1. hydrogenated amorphous silicon carbonitride (SiCN:H) with 39% H (modelled as Si36N22C28H54), one H2O molecule, at one cell's lowest site, centred 2.17 Å from the nearest atom of the undisturbed glass, closest contact H to N 1.88 Å, at rest: r2SCAN+rVV10 (remark: the glass is a bond-switching model; for the intact gas, which may also react with the glass) harmonic vibrational frequency of the guest's 7th highest mode with the glass atoms frozen 180 cm^-1, harmonic vibrational frequency of the guest's 8th highest mode with the glass atoms frozen 140 cm^-1, harmonic vibrational frequency of the guest's 9th highest mode with the glass atoms frozen 120 cm^-1